Simulation summary

amorphous In-Ga oxide (In:Ga = 1:2), O atom (bonded to 4 Ga; 3.44 Å from the defect) at interstitial H (charge +1; as a hydroxyl; nearest metals Ga at 2.4 Å, Ga at 2.5 Å, In at 3.0 Å, Ga at 3.2 Å and Ga at 3.3 Å)
functional: HSE06 on r2SCAN geometries
remark: such values missed their lab check; a learned potential made the glass; includes a lasting rearrangement of the glass
quadrupole coupling C_Q of ¹⁷O: 3.20 MHz